C in Fd-3m, W on C's site, charge +2, W relaxed off the site by r2SCAN meta-GGA => distance r(W–C) to the 3 nearest C atoms adjacent to W or to its site before relaxation 1.83 Å, W–C bond-stretching force constant k (3 closest C among the neighbours of W and of its original site) 40.3 eV/Å², W–C distance (4th nearest C among the neighbors of W and of its original site) 2.09 Å, radial force constant for the 4th shortest W–C contact (counting C atoms neighbouring W or its unrelaxed site) 11.5 eV/Å²